r2SCAN-D4/SMD//B3LYP-D4 with 12 explicit outer waters run on aqueous complexation reaction [Zn(H₂O)₆]2+ + C₇H₆N₂ = [Zn(C₇H₆N₂)(H₂O)₅]2+ + H₂O, ligand, in any protonation state: benzimidazole (remark: the same calculation in ωB97M-V/SMD missed its lab check; the method's mean absolute error on like measurements is 1.9 log units) finished: log10 of the binding constant at 25 °C = 4.8
ωB97M-V/SMD//B3LYP-D4 with 12 explicit outer waters plus a DLPNO-CCSD(T) correction found without them run on aqueous-phase ligand exchange [Cu(H₂O)₄]⁺ + C₃H₃N₂⁻ → [Cu(C₃H₄N₂)(OH)] + 3 H₂O, ligand, in any protonation state: imidazole (remark: the same calculation in ωB97M-V/SMD missed its lab check; the method's mean absolute error on like measurements is 2.3 log units) finished: log10 of the binding constant at 25 °C = 16.6
r2SCAN-D4/SMD//B3LYP-D4 with no outer waters run on aqueous complexation reaction [Ga(H₂O)₆]³⁺ + C₅HF₆O₂⁻ = [Ga(C₅HF₆O₂)(H₂O)₄]²⁺ + 2 H₂O, ligand, in any protonation state: hexafluoroacetylacetonate (remark: the same calculation in ωB97M-V/SMD missed its lab check; the method's mean absolute error on like measurements is 8.8 log units) finished: log10 of the binding constant at 25 °C = 9.5
LC-ωPBE-D3(BJ)/SMD//B3LYP-D4 with no outer waters run on aqueous equilibrium [Ce(H2O)8]³⁺ + NH3 ⇌ [Ce(NH3)(H2O)8]³⁺ (remark: the same calculation in ωB97M-V/SMD missed its lab check; the method's mean absolute error on like measurements is 8.8 log units) finished: log10 of the binding constant at 25 °C = -0.4
ωB97M-V/SMD//B3LYP-D4 with no outer waters run on displacement of one H₂O from aqueous [Fe(H₂O)₆]³⁺ by S₂O₃²⁻ to form [Fe(S₂O₃)(H₂O)₅]⁺, ligand, in any protonation state: thiosulfate (remark: this method missed its lab check; the method's mean absolute error on like measurements is 8.1 log units) finished: log10 of the binding constant at 25 °C = 18.4, standard Gibbs energy of reaction at 25 °C = -105.1 kJ/mol
PBE0-D3(BJ)/SMD//B3LYP-D4 with no outer waters run on reaction of [Ru(NH₃)₃(H₂O)₃]³⁺ with NH₃ in water to yield [Ru(NH₃)₄(H₂O)₂]³⁺ and H₂O (remark: the same calculation in ωB97M-V/SMD missed its lab check; the method's mean absolute error on like measurements is 8.8 log units) finished: log10 of the binding constant at 25 °C = 10.8
PBE0-D3(BJ)/SMD//B3LYP-D4 with 12 explicit outer waters run on reaction of [Ga(H₂O)₆]³⁺ with C₃H₄N₂ in water to yield [Ga(C₃H₄N₂)(H₂O)₅]³⁺ and H₂O, ligand, in any protonation state: pyrazole (remark: the same calculation in ωB97M-V/SMD missed its lab check; the method's mean absolute error on like measurements is 2.2 log units) finished: log10 of the binding constant at 25 °C = 2.5
DLPNO-CCSD(T)/CBS//B3LYP-D4 plus ωB97M-V/SMD solvation with no outer waters run on aqueous equilibrium [AsCl3] + Cl⁻ ⇌ [AsCl4]⁻ (remark: the same calculation in ωB97M-V/SMD missed its lab check; the method's mean absolute error on like measurements is 9.5 log units) finished: log10 of the binding constant at 25 °C = 2.0
PBE0-D3(BJ)/SMD//B3LYP-D4 with no outer waters run on aqueous equilibrium [Zr(H2O)8]⁴⁺ + Cl⁻ ⇌ [ZrCl(H2O)7]³⁺ + H2O (remark: the same calculation in ωB97M-V/SMD missed its lab check; the method's mean absolute error on like measurements is 8.8 log units) finished: log10 of the binding constant at 25 °C = 8.7
DLPNO-CCSD(T)/CBS//B3LYP-D4 plus ωB97M-V/SMD solvation with no outer waters run on the aqueous equilibrium [In(H2O)6]³⁺ + CH3S⁻ ⇌ [In(CH3S)(H2O)5]²⁺ + H2O, ligand, in any protonation state: methanethiolate (remark: the same calculation in ωB97M-V/SMD missed its lab check; the method's mean absolute error on like measurements is 9.5 log units) finished: log10 of the binding constant at 25 °C = 26.1
r2SCAN-D4/SMD//B3LYP-D4 with 12 explicit outer waters run on binding of Cl⁻ to [HfCl₅(H₂O)]⁻ in water to give [HfCl₆]²⁻ and H₂O (remark: the same calculation in ωB97M-V/SMD missed its lab check; the method's mean absolute error on like measurements is 1.9 log units) finished: log10 of the binding constant at 25 °C = -8.2
PBE0-D3(BJ)/SMD//B3LYP-D4 with 12 explicit outer waters run on aqueous complexation reaction [Hg(H₂O)₆]2+ + C₃H₄N₂ = [Hg(C₃H₄N₂)(H₂O)₅]2+ + H₂O, ligand, in any protonation state: imidazole (remark: the same calculation in ωB97M-V/SMD missed its lab check; the method's mean absolute error on like measurements is 2.2 log units) finished: log10 of the binding constant at 25 °C = 7.2
ωB97M-V/C-PCM//B3LYP-D4 with no outer waters run on binding of F⁻ to [InF(H₂O)₅]²⁺ in aqueous solution to form [InF₂(H₂O)₄]⁺ and H₂O (remark: the same calculation in ωB97M-V/SMD missed its lab check; a structure keeps a stray imaginary mode) finished: log10 of the binding constant at 25 °C = 23.8
DLPNO-CCSD(T)/CBS//B3LYP-D4 plus ωB97M-V/SMD solvation with no outer waters run on anation of [In(H₂O)₆]³⁺ by CHN₄⁻ in aqueous medium to yield [In(CHN₄)(H₂O)₅]²⁺ and H₂O, ligand, in any protonation state: tetrazolate (remark: the same calculation in ωB97M-V/SMD missed its lab check; the method's mean absolute error on like measurements is 9.5 log units) finished: log10 of the binding constant at 25 °C = 9.1
ωB97M-V/C-PCM//B3LYP-D4 with no outer waters run on [Bi(H₂O)₈]³⁺(aq) + C₂O₄²⁻(aq) ⇌ [Bi(C₂O₄)(H₂O)₆]⁺(aq) + 2 H₂O, ligand, in any protonation state: oxalate (remark: the same calculation in ωB97M-V/SMD missed its lab check) finished: log10 of the binding constant at 25 °C = 32.5
PBE0-D3(BJ)/SMD//B3LYP-D4 with no outer waters run on binding of I⁻ to [Zn(H₂O)₆]²⁺ in aqueous solution to form [ZnI(H₂O)₅]⁺ and H₂O (remark: the same calculation in ωB97M-V/SMD missed its lab check; the method's mean absolute error on like measurements is 8.8 log units) finished: log10 of the binding constant at 25 °C = 4.0
PBE0-D3(BJ)/SMD//B3LYP-D4 with no outer waters run on the aqueous equilibrium [Bi(H2O)8]³⁺ + NO3⁻ ⇌ [Bi(NO3)(H2O)7]²⁺ + H2O, ligand, in any protonation state: nitrate (remark: the same calculation in ωB97M-V/SMD missed its lab check; the method's mean absolute error on like measurements is 8.8 log units) finished: log10 of the binding constant at 25 °C = 2.3
ωB97M-V/SMD//B3LYP-D4 with no outer waters run on aqueous equilibrium [Al(H2O)6]³⁺ + C2H4O7P2⁴⁻ ⇌ [Al(C2H5O7P2)(OH)(H2O)3]⁻ + 2 H2O, ligand, in any protonation state: 1-hydroxyethane-1,1-diphosphonate (remark: this method missed its lab check; the method's mean absolute error on like measurements is 8.1 log units) finished: log10 of the binding constant at 25 °C = 49.0, standard Gibbs energy of reaction at 25 °C = -280.0 kJ/mol
ωB97M-V/SMD//B3LYP-D4 with 12 explicit outer waters run on the aqueous equilibrium [YF3(H2O)4] + F⁻ ⇌ [YF4(H2O)3]⁻ + H2O (remark: this method missed its lab check; the method's mean absolute error on like measurements is 1.8 log units) finished: log10 of the binding constant at 25 °C = 2.3, standard Gibbs energy of reaction at 25 °C = -13.1 kJ/mol
PBE0-D3(BJ)/SMD//B3LYP-D4 with no outer waters run on [Fe(CN)(H₂O)₅]²⁺ + CN⁻ = [Fe(CN)₂(H₂O)₄]⁺ + H₂O (aqueous), ligand, in any protonation state: cyanide (remark: the same calculation in ωB97M-V/SMD missed its lab check; the method's mean absolute error on like measurements is 8.8 log units) finished: log10 of the binding constant at 25 °C = 13.5
LC-ωPBE-D3(BJ)/SMD//B3LYP-D4 with no outer waters run on the aqueous equilibrium [Co(H2O)6]²⁺ + C4H4O6²⁻ ⇌ [Co(C4H4O6)(H2O)3] + 3 H2O, ligand, in any protonation state: L-tartrate (remark: the same calculation in ωB97M-V/SMD missed its lab check; the method's mean absolute error on like measurements is 8.8 log units) finished: log10 of the binding constant at 25 °C = 11.2
ωB97M-V/SMD//B3LYP-D4 with no outer waters run on [Al(H₂O)₆]³⁺(aq) + C₂O₄²⁻(aq) ⇌ [Al(C₂O₄)(H₂O)₄]⁺(aq) + 2 H₂O, ligand, in any protonation state: oxalate (remark: this method missed its lab check; the method's mean absolute error on like measurements is 8.1 log units) finished: log10 of the binding constant at 25 °C = 23.8, standard Gibbs energy of reaction at 25 °C = -135.8 kJ/mol
r2SCAN-D4/SMD//B3LYP-D4 with no outer waters run on anation of [Ga(H₂O)₆]³⁺ by CN⁻ in aqueous medium to yield [Ga(CN)(H₂O)₅]²⁺ and H₂O, ligand, in any protonation state: cyanide (remark: the same calculation in ωB97M-V/SMD missed its lab check; the method's mean absolute error on like measurements is 8.8 log units) finished: log10 of the binding constant at 25 °C = 14.2
r2SCAN-D4/SMD//B3LYP-D4 with no outer waters run on anation of [Al(H₂O)₆]³⁺ by C₆H₁₂NO₄⁻ in aqueous medium to yield [Al(C₆H₁₃NO₄)(OH)(H₂O)₄]²⁺ and H₂O, ligand, in any protonation state: bicinate (remark: the same calculation in ωB97M-V/SMD missed its lab check; the method's mean absolute error on like measurements is 8.8 log units) finished: log10 of the binding constant at 25 °C = 20.2
ωB97M-V/SMD//B3LYP-D4 with 12 explicit outer waters plus a DLPNO-CCSD(T) correction found without them run on reaction [Zn(H₂O)₆]²⁺ + C₂H₆O₂ ⇌ [Zn(C₂H₆O₂)(H₂O)₄]²⁺ + 2 H₂O in aqueous solution, ligand, in any protonation state: ethylene glycol (remark: the same calculation in ωB97M-V/SMD missed its lab check; the method's mean absolute error on like measurements is 2.3 log units) finished: log10 of the binding constant at 25 °C = 1.6
ωB97M-V/C-PCM//B3LYP-D4 with no outer waters run on [Zn(H₂O)₆]²⁺ + H₃SiO₄⁻ = [Zn(H₃SiO₄)(H₂O)₅]⁺ + H₂O (aqueous), ligand, in any protonation state: silicate (remark: the same calculation in ωB97M-V/SMD missed its lab check) finished: log10 of the binding constant at 25 °C = 15.4
r2SCAN-D4/SMD//B3LYP-D4 with no outer waters run on binding of F⁻ to [AlF₃(H₂O)₃] in water to give [AlF₄(H₂O)₂]⁻ and H₂O (remark: the same calculation in ωB97M-V/SMD missed its lab check; the method's mean absolute error on like measurements is 8.8 log units) finished: log10 of the binding constant at 25 °C = 16.4
PBE0-D3(BJ)/SMD//B3LYP-D4 with 12 explicit outer waters run on reaction of [In(H₂O)₆]³⁺ with C₆H₅N₃ in water to yield [In(C₆H₅N₃)(H₂O)₅]³⁺ and H₂O, ligand, in any protonation state: benzotriazole (remark: the same calculation in ωB97M-V/SMD missed its lab check; the method's mean absolute error on like measurements is 2.2 log units) finished: log10 of the binding constant at 25 °C = 0.7
LC-ωPBE-D3(BJ)/SMD//B3LYP-D4 with no outer waters run on aqueous equilibrium [Sr(H2O)9]²⁺ + C2H4O7P2⁴⁻ ⇌ [Sr(C2H4O7P2)(H2O)5]²⁻ + 4 H2O, ligand, in any protonation state: 1-hydroxyethane-1,1-diphosphonate (remark: the same calculation in ωB97M-V/SMD missed its lab check; the method's mean absolute error on like measurements is 8.8 log units) finished: log10 of the binding constant at 25 °C = 20.8
ωB97M-V/SMD//B3LYP-D4 with 12 explicit outer waters run on [VOF(H₂O)₄]⁺ + F⁻ ⇌ [VOF₂(H₂O)₃] + H₂O in water (remark: this method missed its lab check; the method's mean absolute error on like measurements is 1.8 log units) finished: log10 of the binding constant at 25 °C = 2.7, standard Gibbs energy of reaction at 25 °C = -15.4 kJ/mol
ωB97M-V/C-PCM//B3LYP-D4 with no outer waters run on aqueous equilibrium [ZnF3(H2O)2]⁻ + F⁻ ⇌ [ZnF4]²⁻ + 2 H2O (remark: the same calculation in ωB97M-V/SMD missed its lab check) finished: log10 of the binding constant at 25 °C = 10.8
r2SCAN-D4/SMD//B3LYP-D4 with 12 explicit outer waters run on displacement of 3 H₂O from [Hg(H₂O)₆]²⁺(aq) by C₃H₂O₄²⁻(aq) to form [Hg(C₃H₃O₄)(OH)(H₂O)₂](aq), ligand, in any protonation state: malonate (remark: the same calculation in ωB97M-V/SMD missed its lab check; the method's mean absolute error on like measurements is 1.9 log units) finished: log10 of the binding constant at 25 °C = 4.9